1. α-quartz silicon dioxide [P3<sub>2</sub>21], (Ge<sub>Si</sub> + B<sub>Si</sub>) complex, charge +1, spin 1, about C1 symmetry, nucleus: O with 2 Si at 1.59 to 1.63 Å, 2.6 Å from the atom with the most spin: DD-PBE0 on HSE06 geometries (remark: HSE06, which gave the structure, may spread the hole too far) a<sub>iso</sub>(¹⁷O) -2.79 MHz, oxygen-17 anisotropic hyperfine constant b, defined by A∥ = a + 2b -3.58 MHz, nuclear quadrupole coupling constant of ¹⁷O -5.75 MHz, integrated spin magnetization in the atom's Voronoi volume 0.035 electrons
2. monoclinic hafnium dioxide [P2<sub>1</sub>/c], Cr<sub>Hf</sub>, charge -1, spin 3/2, about C1 symmetry, nucleus: O with 3 Hf at 2.07 to 2.12 Å, 2.75 Å from the atom with the most spin: DD-PBE0 on HSE06 geometries a<sub>iso</sub>(¹⁷O) -3.22 MHz, oxygen-17 anisotropic hyperfine constant b, defined by A∥ = a + 2b -1.10 MHz, nuclear quadrupole coupling constant of ¹⁷O 2.08 MHz, integrated spin magnetization in the atom's Voronoi volume 0.016 electrons
3. β-gallia, Zn<sub>Ga</sub>, charge 0, spin 1/2, on the Ga site with 4 O at a mean 1.84 Å, about Cs symmetry, nucleus: O with 3 Ga at 1.84 to 1.92 Å, 2.78 Å from the atom with the most spin, mean of 2 alike: PBEsol on HSE06 geometries a<sub>iso</sub>(¹⁷O) -0.60 MHz, oxygen-17 anisotropic hyperfine constant b, defined by A∥ = a + 2b -5.28 MHz, nuclear quadrupole coupling constant of ¹⁷O 6.45 MHz, integrated spin magnetization in the atom's Voronoi volume 0.032 electrons
4. α-aluminium oxide [R-3c], C<sub>O</sub>, charge +3, spin 1/2, about C1 symmetry, nucleus: O with 1 C at 1.41 Å and 3 Al at 1.89 to 2.19 Å, 1.41 Å from the atom with the most spin: PBEsol on HSE06 geometries a<sub>iso</sub>(¹⁷O) -3.17 MHz, oxygen-17 anisotropic hyperfine constant b, defined by A∥ = a + 2b -14.8 MHz, nuclear quadrupole coupling constant of ¹⁷O -7.35 MHz, integrated spin magnetization in the atom's Voronoi volume 0.083 electrons